Calculated properties

Diffusion of the Be_La-V_La complex in hexagonal lanthana [P-3m1] (q = -4) was studied in HSE (remark: The guest and the vacancy have formal charges of one sign, so they may repel, and be kept together only by the definition), where its E_m in the (0 0 1) plane equals 0.81 eV and its highest saddle-point energy for solute jumps equals 0.81 eV.